Computed values

Co₂Si (space group Fm3̄m) by RPBE => magnetic moment 0.28 μB per atom
ordered PbTe₀.₅S₀.₅ (space group P4/mmm) by SevenNet-l3i5 (machine-learned potential) => shear modulus (Hill average) 19.77 GPa, Young's modulus (Hill average) 50.94 GPa, elastic constant C11 67.57 GPa, elastic constant C12 42.19 GPa, elastic constant C13 11.18 GPa, elastic constant C33 97.16 GPa